DFT results

[r2SCAN] ZrAlB4 [#47], 1/1 superlattice: density of states within about 0.4 eV of the Fermi level = 0.149 states/eV per atom, Drude plasma energy (mean over directions) = 5.472 eV, resistivity times mean free path, ρλ (mean over directions) = 14.79 10⁻¹⁶ Ω m²
[HSE06] InGa2Al3Sb6 [P3m1] (remark: without LO-TO splitting): highest zone-center phonon = 332 cm⁻¹
[r2SCAN] calcite CaCO3 [#167], +2.25% equibiaxial strain in (10-10): lattice constant a = 4.972 Å, lattice constant c = 17.34 Å, density = 2.631 g/cm³, mean distance to the nearest neighbour = 1.509 Å, shortest distance from Ca to its first shell of neighbours = 2.371 Å, longest distance from Ca to its first shell of neighbours = 2.397 Å; vs measured: unstrained CaCO3 (calcite, R-3c): a = 4.988, c = 17.052 Å (298 K, powder XRD), density 2.71 g/cm³ (298 K)
[vdW-DF2] Mg2OS [Pmmn], at 4 GPa: calculated smallest direct gap = 3.279 eV
[r2SCAN+rVV10] RuNiSn4 [#166]: volume = 20.3 Å³ per atom
[HSE06] TaTiCN [#187], at the lattice parameters of TaWCN: calculated band gap = 0.00 eV
[vdW-DF-C09] beta-GaS, uniaxially strained by +1.5% along [0001]: energy relative to the unstrained cell = 0.493 meV/atom, uniaxial stress, positive in tension = 0.458 GPa
[TM] Pd6Au2Zn3Cd [#107]: volume = 15.0 Å³ per atom
[LDA] SbAu3 [Pmmn]: density of states within about 0.2 eV of the Fermi level = 0.370 states/eV per atom
[HSE06] CaY2SnO6 [R3], +4.5% biaxial strain in the (10-10) plane (remark: without LO-TO splitting): highest zone-center phonon = 577 cm⁻¹
[WC] Ag2In [#63]: density of states within about 0.2 eV of the Fermi level = 0.274 states/eV per atom
[r2SCAN+rVV10] SrSiO3 [#221], uniaxially strained by -1.5% along [110]: energy relative to the unstrained cell = 3.224 meV/atom, uniaxial stress, positive in tension = -6.667 GPa
[HSE06] Ta2Fe2MoNi [#12]: magnetic moment = 1.10 μB per atom
[r2SCAN] K3Ta2BiO9 [P-3m1], +2.25% biaxial strain in the (0001) plane, other dimensions held (remark: without LO-TO splitting): highest zone-center phonon = 820 cm⁻¹
[r2SCAN+D3(BJ)] HfPt2S2Se4 [#8]: mean distance from the Hf site to its 6 nearest neighbours = 2.602 Å
[B3LYP] Li2PbSe3 [Imm2]: elastic Debye temperature = 177.8 K